reaction SiCl2* → SiCl* + Cl* on Si-terminated ZrSi2(021) (axes c < a < b) | RPBE//rev-vdW-DF2 (remark: not checked against measurements) | surface reaction energy ΔE, each adsorbate in its own cell -0.78 eV
amorphous Ta2O5 with 4.7 OH per nm², H2O adsorbed on a full inhibitor layer of (dimethylamino)trimethylsilane (bound by SiMe3(NMe2) + H* → SiC3H9* + C2H7N; 3.9 per nm²), 1.27 nm² cell | transition-state theory on r2SCAN+rVV10 (remark: this method missed its lab check on layers' densities and losses; one patch of a glass that a learned potential made; the slab has a lower form) | activation energy for molecular desorption from the Arrhenius equation at 250 °C 0.67 eV | log10 of the pre-exponential for desorption of the adsorbed molecule without reaction, in s⁻¹, at 250 °C 16.4 | log10(k_des/s⁻¹) for molecular desorption at 150 °C 8.4 | log10(k_des/s⁻¹) for molecular desorption at 250 °C 9.9 | log10(k_des/s⁻¹) for molecular desorption at 350 °C 11.0 | log10(k_des/s⁻¹) for molecular desorption at 450 °C 11.7
wurtzite gallium mononitride (P63mc), O incorporated on the N sublattice complexed with Ge incorporated on the Ga sublattice, charge 0, atom: Ge with 3 N at 1.99 to 2.00 Å, part of the defect | r2SCAN | ground-state partial charge on germanium from Bader analysis 1.09 e
polar o-HfO2 with 12.5% of the cations replaced by Bi and 3.12% of the O sites left vacant as compensation, stress-free, Hf28Bi4O62 SQS supercell, one configuration | PBEsol (remark: not checked against measurements) | unit-cell edge length a 5.311 Å | lattice constant b 5.074 Å | lattice parameter c 5.101 Å
bare Si(100) in the p(2×2) buckled-dimer reconstruction, N atom (bonded to 2 C, and to Si of the surface) of intact adsorbed pyridine, adsorbed at a surface density of 0.85 × 10¹⁴ per cm² | r2SCAN ΔSCF on r2SCAN+rVV10 geometries (remark: not checked against measurements) | initial-state part of the N 1s shift (relative to N bonded to 2 C in gaseous pyridine) 3.57 eV
NH2O⁻-induced Ge–Ge cleavage of GeH2(GeH3)-GeH3 in water (cluster model for Ge), 3 additional explicit water molecules, 1 M etchant, direct pathway without adduct formation | ωB97M-V/SMD//B3LYP-D4 (remark: this method missed its lab check; ωB97M-V's barriers for Ge and SiGe are far above those from measured etch rates) | ΔE‡_elec(gas) contribution to ΔG‡ (25 °C) 51.9 kJ mol⁻¹ | continuum solvation component of the Gibbs free energy barrier at 25 °C 26.4 kJ mol⁻¹ | zero-point vibrational energy (ZPVE) contribution to the Gibbs energy of activation at 25 °C -10.0 kJ mol⁻¹ | thermal enthalpy correction to ΔG‡ (excluding ZPE) at 25 °C 2.8 kJ mol⁻¹ | contribution of the entropy of activation to ΔG‡ at 25 °C (−TΔS‡) 45.5 kJ mol⁻¹
oxidation of the Ge–Si bond in the SiGe cluster model GeH2(SiH3)-SiH3 by H2O2 in aqueous solution, stepwise oxidation mechanism, 3 additional explicit waters, etchant concentration 1 mol/L | r2SCAN-D4/SMD//B3LYP-D4 (remark: this method missed its lab check; ωB97M-V's barriers for Ge and SiGe are far above those from measured etch rates) | Gibbs energy of activation at 25 °C taken as the largest increase from the reactants or any preceding minimum 87.9 kJ mol⁻¹ | log10(k_Eyring/s⁻¹) per bond at 25 °C with 1 mol/L etchant -2.6
germanium-doped wurtzite GaN (6.25% of the cation sites) with 2.08% compensating cation vacancies, stress-free, Ga44Ge3N48 SQS supercell, one configuration | r2SCAN+rVV10 | mass density 6.068 g/cm^3 | effective polar phonon frequency perpendicular to c 546 cm^-1 | effective polar phonon frequency for E ∥ c 527 cm^-1